DFT results

Mo2V2S3Te5 in P3m1, neutral Te vacancy (site 5 of 5), 36-atom cell by r2SCAN+rVV10 → density of states within about 0.4 eV of the Fermi energy 0.225 states/eV per atom, near-E$_F$ spin polarization 16.59 %, total spin moment per cell 7.977 μB, maximum local spin moment 1.703 μB
NiAu$_2$ in I4/mmm, tetragonal, Pt-for-Au substitution, 1 in 18 by N12 → density of states within about 0.4 eV of the Fermi energy 1.282 states/eV per atom, maximum local spin moment 0.002 μB